Simulation summary

Compound & Space group & Functional & Result \\
\hline
trigonal V₂Cr₃Si & P-3m1, trigonal & r2SCAN meta-GGA & density 6.27 g/cm³; energy above competing phases 117 meV/atom; cohesive energy 4.25 eV/atom; states at Fermi level 0.61 per eV per atom \\
Ag2Th2N2TeSe & P4/nmm & r2SCAN meta-GGA & volume 21.1 Å³ per atom \\
VRhGa2 & P4/mmm & r2SCAN meta-GGA & volume 14.1 Å³ per atom \\
rhombohedral Li₂MnNb₂O₅ & R3m, rhombohedral & r²SCAN+U & shear modulus 75 GPa; Young's modulus 193 GPa \\